DFT results

RPBE gives fcc Ru a density of states within about 0.2 eV of the Fermi energy of 1.133 states/eV per atom, a mean magnitude of the group velocity on the Fermi surface of 6.541 10⁵ m/s, a VRH shear modulus G of 182.8 GPa, a polycrystalline Young's modulus (Hill) of 453.6 GPa, an elastic constant C<sub>11</sub> of 453.9 GPa and an elastic constant C<sub>12</sub> of 210.5 GPa. Experiment gives Ru (P63/mmc) a shear modulus of 172.6 GPa. Experiment gives Ru (hcp, P63/mmc) a Young's modulus of 414 GPa (293 K, static).
WC gives In [No. 220] (-2% biaxial strain in the (001) plane) (remark: doubtful: the k-mesh, or the interpolation on it, may be too coarse) a density of states within about 0.2 eV of the Fermi energy of 0.510 states/eV per atom.
revPBE predicts that FeCuB<sub>8</sub> [No. 12] has a density of states within about 0.2 eV of the Fermi energy of 0.209 states/eV per atom.
GGA-PBE predicts that Co2Pd2SiGe [P-6m2] (at 4 GPa) has a density of states within about 0.2 eV of the Fermi energy of 0.599 states/eV per atom.